crystal & symmetry & system & functional & remark & result \\
\hline
Al2GaAsSb2 & #156 & S_As (next to 4 Al), on 1 of 8 sublattice sites & r²SCAN+D3(BJ)-ATM & doubtful & net spin moment of the cell 0.387 μB; largest spin moment on one atom 0.022 μB \\
ZnMgO2 & #10 & N_O (next to 4 Mg and 2 Zn), on 1 of 16 sublattice sites & r2SCAN meta-GGA & - & net spin moment of the cell 1 μB; largest spin moment on one atom 0.480 μB \\
alpha-zinc orthovanadate & - & As_Zn (site 1 of 2), on 1 of 6 sublattice sites & r2SCAN meta-GGA & - & net spin moment of the cell 1 μB; largest spin moment on one atom 0.746 μB \\
Cs2TeI4 & #139 & Vac_Te⁰, calculated in a cell of 28 atoms & DFT-LDA & doubtful & net spin moment of the cell 0.000 μB \\
L12 Ru3Nb & - & Mn_Nb, on 1 of 8 sublattice sites & AM05 & doubtful & net spin moment of the cell 1.003 μB \\
Sr2SnO4 (strontium orthostannate) & #64 & K_Sr, on 1 of 8 sublattice sites & DFT-LDA & - & net spin moment of the cell 0.998 μB; largest spin moment on one atom 0.439 μB \\
MnYGeO5 & #2 & Al_Ge, on 1 of 4 sublattice sites & r²SCAN+rVV10 & - & net spin moment of the cell 1 μB; largest spin moment on one atom 3.348 μB \\
OsKOBr4 & - & Ba_K in a sheet, on 1 of 4 sublattice sites & rMGGAC & doubtful: the cells may be in different spin or electronic states, so their differences needn't come from the stated change & net spin moment of the cell 1.676 μB \\
AlInPAs & #160 & Al_P⁰ (next to 1 Al and 3 In), calculated in a cell of 32 atoms & DFT-LDA & doubtful & net spin moment of the cell 0.213 μB; largest spin moment on one atom 0.058 μB \\
CuAuK4As2 & #12 & Hg_Au, on 1 of 4 sublattice sites & DFT (PBEsol) & doubtful & net spin moment of the cell 0.500 μB; largest spin moment on one atom 0.039 μB \\
trirutile-type magnesium tantalate & - & Co_Mg, on 1 of 4 sublattice sites & DFT (PBEsol) & - & net spin moment of the cell 3 μB; largest spin moment on one atom 2.518 μB \\
keatite (silica) & - & B_Si (site 1 of 2), on 1 of 12 sublattice sites & AM05 & - & net spin moment of the cell 1 μB; largest spin moment on one atom 0.363 μB \\